Simulation summary

When FeMoN2 in P63/mmc is calculated with r2SCAN, with independent particles, the film's extinction coefficient k at 193 nm is 2.03, the film's refractive index n at 193 nm is 2.34 and the thickness for an optical density of 3 at 193 nm is 51 nm.
When the (10-1) facet of Hf2MgN3 in C2/m, monoclinic is calculated with r2SCAN meta-GGA, the work function is 1.97 eV.
When HoNaSe2 in R-3m, rhombohedral is calculated with HSE06 hybrid DFT (remark: 4f levels left out), the calculated least direct gap is 3.70 eV.
We ran r2SCAN meta-GGA on the (01-2) facet of Ba4LiGe2ON5 in P-1, triclinic and found that its ionization energy is 1.98 eV.
We ran r2SCAN meta-GGA on the (112) facet of Ta3CaON5 in P1, triclinic and found that its surface energy is 1.40 J/m2.
When Pt2CuYO6 in Cmmm, orthorhombic is calculated with r2SCAN+U, the density is 8.89 g/cm³, the energy above competing phases is 138 meV/atom and the states at Fermi level is 0.18 per eV per atom.
We ran r2SCAN+rVV10 on Y2PrSr2As4Br in R-3m, rhombohedral and found that its density is 5.19 g/cm³ and its energy above competing phases is 28 meV/atom.
When ZrN in P63/mmc, hexagonal (spin-orbit: if heavy) is calculated with r2SCAN meta-GGA, the resistivity at 300 K of a square wire 8 nm wide in r2SCAN, with any correction for spin-orbit coupling is 35.8 μΩ cm.